DFT results

formula; space group; case; functional; remark; result
2H-molybdenum(IV) selenide; -; Co_{Mo}; DD-RSH-CAM; this method missed its lab check on levels; "no-phonon line energy for hole trapping by the defect in charge state -2 0.87 eV; relaxation energy for hole capture in charge state -2 0.03 eV; peak emission energy Eem for hole capture at charge -2 (if radiative) 0.83 eV; emission linewidth at 300 K for hole capture by the -2 charge state 0.09 eV"
O vacancy holding one H in amorphous In-Ti oxide (In:Ti = 5:1); -; charge state +1, H bonded to two In atoms (1.76 and 2.07 Å), closest O 2.41 Å away from H; r2SCAN; "a learned potential made the glass; this method's wavenumbers just missed their lab check"; "highest harmonic wavenumber of H 1678 cm^-1; Bader charge on H -0.41 e"
non-crystalline SiO2 layer over a non-crystalline InGaZnO4 underlayer; -; "O atom (bonded to 1 Ga at 1.89 Å, 1 Zn at 2.07 Å and 1 In at 2.07 Å; 2.8 Å from the defect's centre; 2.5 Å into the amorphous InGaZnO4 from the interface) at an O vacancy with added N (charge -1; at the interface) in a stack"; HSE06 ΔSCF; "atoms' shifts narrowly missed their lab check; one small model of the interface; includes a wider rearrangement of the stack"; ΔEB(O 1s) relative to the same atom in the defect-free system -0.46 eV
gas-phase dissociative electron attachment e⁻ + ScCp2H → ScCp2⁻ + H; -; -; B2GP-PLYP-D3(BJ)//ωB97X-D3(BJ); "not checked against measurements; a ground state's spin is unsure"; thermochemical onset at 0 K 2.98 eV
reactant complex of the gas-phase ligand exchange TiH(N(CH3)2)2Cl + SiH4 → TiH2(N(CH3)2)2 + SiH3Cl; -; 2S+1 = 1; PBE0-D3(BJ)//ωB97X-D3(BJ); not checked against measurements; relative enthalpy at 298 K (vs. separated reactants) -6.9 kJ/mol
the aqueous cleavage of the Si-O bond of Si(OH)3-OSi(NH2)3 (a cluster model of silicon oxynitride) by water (helped by H3PO4); -; 3 further explicit waters, etchant at 1 mol/L, an alternative to the lowest path found, associative path; PBE0-D3(BJ)/SMD//B3LYP-D4; this method missed its lab check; Gibbs free energy of activation ΔG‡ at 25 °C for the greatest climb from the reactants or any previously reached minimum 84.1 kJ/mol
monoclinic hafnium(IV) oxide; -; Si_{Hf}–Zr_{Hf}, charge state +1, total spin 1/2, approximate point group C1; r2SCAN on HSE06 geometries; -; "total spin-up minus spin-down population of the Hf atoms -0.02 electrons; total spin-up minus spin-down population of the O atoms 1.03 electrons; total spin-up minus spin-down population of the Si atoms -0.01 electrons; total spin-up minus spin-down population of the Zr atoms 0.00 electrons"
Nb solute atom at the Σ3 (111) symmetric tilt grain boundary about [1-10] in fcc Cu; -; Γ = 1/0.66 atoms/nm²; PBEsol; the same calculation in r2SCAN missed its lab check; segregation energy at the preferred site with respect to the substitutional position in bulk Cu (negative = exothermic) -0.01 eV
gallium monoarsenide (GaAs); F-43m, no. 216; Ge_As at the Ga-core Lomer edge dislocation, Burgers vector 1/2⟨110⟩, line along ⟨110⟩, glide plane (001), core structure: 5/7 ring, one defect per 16.0 Å of line; HSE06 on r2SCAN geometries; "the same calculation in r2SCAN missed its lab check in Si; may be much too strong, as the cell's other dislocations add to the shear; includes the potential of a charged line, which depends on the cell; the crystal between the cell's cores is strongly sheared"; "binding energy to the dislocation (positive = attractive) at a Fermi level 0.28 eV above the VBM 0.31 eV; binding energy to the dislocation (positive = attractive) at a Fermi level 0.69 eV above the VBM 0.31 eV"
WC; P-6m2; Sn on C's site; RPBE on r2SCAN geometries; not checked against measurements; heat of solution of tin (references: bulk Sn, diamond-phase carbon) 9.65 eV
amorphous Ga-Zn oxide (Ga:Zn = 5:1); -; O atom (bonded to 3 Ga at 1.86 to 1.92 Å) (the lower in coupling of 2 such), defect-free, quenched sample 3; HSE06 on r2SCAN geometries; "such values missed their lab check; a learned potential made the glass"; ¹⁷O QCC (C_Q) 4.25 MHz
HCOOH* → COOH* + H* step on the (0001) facet of Ru precovered with 0.6 p-cymene per nm²; -; 1.59 nm² cell, cymene: p-cymene; r2SCAN+rVV10//rev-vdW-DF2; not checked against measurements; ΔE_rxn (species adsorbed separately) -0.97 eV
V_O + H near the interface of a-Al2O3 on a-SiO2; -; 2.1 Å from interface 1 on the amorphous Al2O3 side; r2SCAN; "one site in one model; the glass itself may hold the carrier; the defect moves or rebonds away from this site; includes a wider rearrangement of the stack; the same calculation in HSE06 missed its lab check"; (+1/-1) charge transition level above the a-Al2O3 VBM 3.44 eV
hydroxylated rutile SnO2(110) slab, 4.7 terminal OH and 4.7 μ-OH per nm²; -; "surface O atom (bonded to 2 Sn; accepting an H bond from N, accepting an H bond from O; 0.7 Å below the adsorbate-free surface's top heavy atom) beside the adsorbed product of the step (O)2Sn(NMe2)2* + H2O → (O)2Sn(NMe2)(OH)* + HNMe2 (earlier: Sn(NMe2)4 binds at O-H and loses NMe2 as HNMe2, then the grafted group loses NMe2 as HNMe2 to another O-H), adsorbed at a surface density of 0.78 × 10¹⁴ per cm²"; PBEsol ΔSCF on r2SCAN+rVV10 geometries; "its lab check passed, but had no case like this; one NMe2 had taken a further hydrogen beforehand, which the equation doesn't show; the product may have lower forms"; "O 1s binding energy (referenced to the vacuum level of the adsorbate-free surface, calibrated to one measured line) 535.51 eV; O 1s CLS relative to the substrate component -0.43 eV"
H2 on Si-terminated tetragonal WSi2(112) with 7.2 preadsorbed F atoms per nm²; -; surface cell area 1.24 nm²; rev-vdW-DF2; "the surface itself rearranges; may include a further rebuilding of the surface"; d(H–H) in the adsorbate 0.75 Å
reaction Ir(acac)(CO)2* → Ir(CO)2* + acac* on Ir(111) precovered with 5.6 NH per nm²; -; 1.61 nm² cell, acac: acetylacetonate; harmonic transition-state theory on rev-vdW-DF2; "this method missed its lab check on clean surfaces' barriers; the layer has a lower arrangement that the search missed; the barrier may be far too high, as the path may not begin at the reactant's lowest pose; the layer rearranges into a higher form than its reference, and a lower one may exist; the search may have missed a lower arrangement of the layer; DFT didn't follow the whole path; may be too fast, as any rise to the separated fragments isn't counted"; "base-10 logarithm of the forward reaction rate constant in s⁻¹ at 200 °C -5.9; base-10 logarithm of the forward reaction rate constant in s⁻¹ at 300 °C -2.5; base-10 logarithm of the forward reaction rate constant in s⁻¹ at 400 °C -0.1; log10(reaction probability per collision from the gas) at 300 °C, site blocking by the layer ignored -1.3"
the gas-phase protolysis AlH(CH3)2 + HN(CH3)2 → Al(N(CH3)2)(CH3)2 + H2; -; -; transition-state theory with Eckart tunneling on PW6B95-D3(BJ)//ωB97X-D3(BJ); the same calculation in ωB97M-V missed its lab check on rates; "log₁₀ of the rate coefficient in cm³ molecule⁻¹ s⁻¹ at 100 °C in the high-pressure limit -14.5; log₁₀ of the rate coefficient in cm³ molecule⁻¹ s⁻¹ at 200 °C in the high-pressure limit -14.5; log₁₀ of the rate coefficient in cm³ molecule⁻¹ s⁻¹ at 300 °C in the high-pressure limit -14.5; log₁₀ of the rate coefficient in cm³ molecule⁻¹ s⁻¹ at 400 °C in the high-pressure limit -14.5"
decomposition of surface-bound SiCl2N(CH3)2 to surface-bound N(CH3)2 and SiCl2 on silicon-terminated Mo5Si3(110); -; -; optB88-vdW//rev-vdW-DF2; not checked against measurements; ΔE_rxn (species adsorbed separately) -0.49 eV
atomic H adsorbed on Al/Ni-terminated NiAl(110) precovered with 11.0 H per nm²; -; 1.64 nm² cell; rev-vdW-DF2; "this method missed its lab check on clean surfaces; the clean surface's cell may differ in width"; E_ads − E_ads(clean surface), positive if weaker 0.30 eV
aluminium nitride (AlN); -; Y_{Al}–Zr_{Al}, charge state +1; r2SCAN; -; "Q_Al (Bader, single atom at r = 3.8 Å from the defect centre) 2.39 e; mean Bader charge on 2 Al atoms at 4.1 Å from the defect centre 2.40 e; Q_N (Bader, single atom at r = 4.2 Å from the defect centre) -2.39 e; mean Bader charge on 2 Al atoms at 4.4 Å from the defect centre 2.40 e; Q_Al (Bader, single atom at r = 4.6 Å from the defect centre) 2.40 e; Q_Al (Bader, single atom at r = 6.1 Å from the defect centre) 2.40 e"
Y-doped polar orthorhombic ZrO2 (Pca2₁) with Y on 12.5% of cation sites and charge-compensating vacancies on 3.12% of O sites; -; (001) film, +2% epitaxial strain, one Zr28Y4O62 SQS supercell; r2SCAN+rVV10; a more distorted form of the stress-free polar phase is lower; mean bond length around Zr 2.149 Å
amorphous In-Ga-Zn oxide (In:Ga:Zn = 3:2:1); -; "O atom (bonded to 1 In and 2 Ga; 2.83 Å from the defect) at an O vacancy (charge 0; the missing O was bonded to 2 In and 2 Ga; nearest metals Ga at 1.7 Å, Ga at 1.8 Å, In at 2.0 Å, In at 2.4 Å and In at 3.5 Å)"; HSE06 on r2SCAN geometries; "such values missed their lab check; a learned potential made the glass; includes a lasting rearrangement of the glass"; ¹⁷O QCC (C_Q) 4.81 MHz
cleavage of the Si–Si bond in the Si cluster model Si(SiH3)(OH)2-SiH3 by aqueous OH⁻; -; explicit solvation by 2 further H2O, 1 mol dm⁻³ etchant, by an associative mechanism; PBE0-D3(BJ)/SMD//B3LYP-D4; this method missed its lab check; "Gibbs free energy of activation ΔG‡ at 25 °C for the greatest climb from the reactants or any previously reached minimum 51.5 kJ/mol; decadic logarithm of the Eyring–Polanyi rate per bond in s⁻¹ at 25 °C with etchant at 1 mol dm⁻³ 3.8"
Ti_6 on β-Si3N4(10-10) (4.5 NH2 nm⁻² and 4.5 NH nm⁻²); -; lowest-energy isomer identified, without surface reaction; PBEsol; "the same calculation in r2SCAN+rVV10 missed its lab check; may include a change of the surface itself; rests on an intact structure that is metastable against reacting with the surface"; "Eb/n relative to isolated adatoms (positive = attractive) 2.06 eV; energy cost of splitting off one atom as an isolated adatom 2.31 eV; formation energy per atom with respect to bulk metal 1.93 eV; binding energy per atom relative to free atoms (positive = bound) 3.89 eV; reaction energy for dissociation into adsorbed fragments of 4 and 2 atoms 2.24 eV; reaction energy for dissociation into adsorbed fragments of 3 and 3 atoms 2.35 eV"